Calculated properties

| compound | symmetry | case | theory | G0W0 ionization potential of the most stable surface [eV] | electron affinity from one-shot GW [eV] |
|---|---|---|---|---|---|
| LiZn2InSeS3 | P2/m | (001) surface | band alignment in G0W0 (on r2SCAN's bands) | 7.66 | 4.66 |